Computed values

an O vacancy in amorphous InGaZnO4 of low density (5.24 g/cm³) (Fermi level at the conduction band minimum, against ½O2) was studied in DD-PBE0 (remark: a learned potential made the glass; not checked against measurements), where its standard deviation over samples of the lowest formation energy plus long-range migration barrier (charge +2) equals 0.29 eV.